DFT results

Compound, Case, Method, Remark, Result
a-SiO2 (4.1 OH/nm²), "reaction Mo(cht)(CO)3 → Mo(cht)(CO)2* + CO (Mo(cht)(CO)3 = tricarbonyl(cycloheptatriene)molybdenum) at a full inhibitor layer of trimethoxy(propyl)silane (bound by Si(nPr)(OMe)3 + H* → SiC5H13O2* + CH4O; 2.8 per nm²), less one molecule per cell,, 1.45 nm² cell, gas at 10 Pa", transition-state theory on r2SCAN+rVV10, "not checked against measurements; from a constrained structure, not a true saddle; one patch of a glass that a learned potential made; the slab has a lower form; with estimated vibrations", "Arrhenius activation energy at 250 °C, relative to the adsorbed state 1.45 eV; log10 A (s⁻¹), reaction from the adsorbed state, 250 °C 12.8; log10[k(250 °C)/s⁻¹] for the adsorbed precursor state reacting -1.1; decadic logarithm of the reverse reaction rate constant, k in s⁻¹, at 250 °C 10.5; log10 of the fraction of impinging molecules that react at 250 °C -11.1"
"OH/NH-covered β-Si3N4(0001), with 6.0 OH nm⁻² and 6.0 NH nm⁻²", "reaction O-H* + MoCp2H2 → O-MoH(C5H5)2* + H2 (MoCp2H2 = bis(cyclopentadienyl)dihydridomolybdenum), 1.50 nm² cell, gas at 10 Pa", transition-state theory on optB88-vdW//r2SCAN+rVV10, r2SCAN+rVV10 missed its lab check on sticking probabilities; the slab has a lower form; with estimated vibrations, "Arrhenius activation energy at 250 °C, relative to the adsorbed state 1.44 eV; log10[k(250 °C)/s⁻¹] for the adsorbed precursor state reacting -0.7; decadic logarithm of the reverse reaction rate constant, k in s⁻¹, at 250 °C -0.7; log10 of the fraction of impinging molecules that react at 250 °C -9.9"
a-Al2O3 (7.2 OH/nm²), "reaction C6H6N* + H2 → aniline + H* at a full inhibitor layer of aniline (bound by aniline + OH* → C6H6N* + H2O; 4.5 per nm²), 1.11 nm² cell, gas at 10 Pa", transition-state theory on optB88-vdW//r2SCAN+rVV10, r2SCAN+rVV10 missed its lab check on layers' densities and losses; one patch of a glass that a learned potential made; the slab has a lower form, "Arrhenius activation energy at 250 °C, relative to the adsorbed state 1.76 eV; log10[k(250 °C)/s⁻¹] for the adsorbed precursor state reacting -5.2; decadic logarithm of the reverse reaction rate constant, k in s⁻¹, at 250 °C 7.5; log10 of the fraction of impinging molecules that react at 250 °C -19.1"
bare Ru(0001), "reaction [C6H13S]* + RuO4 → [C6H13S]ORuO3* at a full inhibitor layer of hexanethiol (bound by HexSH → C6H13S* + ½ H2; 5.7 per nm²), 1.57 nm² cell, gas at 10 Pa", transition-state theory on r2SCAN+rVV10, "not checked against measurements; each molecule is taken to wait as the bound ion; from a constrained structure, not a true saddle; the adsorbed precursor is ionized, so this holds only at about one per cell; the top may be a constrained point on the way into the layer; with estimated vibrations", "Arrhenius activation energy at 250 °C, relative to the adsorbed state 0.67 eV; log10 A (s⁻¹), reaction from the adsorbed state, 250 °C 12.1; log10[k(250 °C)/s⁻¹] for the adsorbed precursor state reacting 5.6"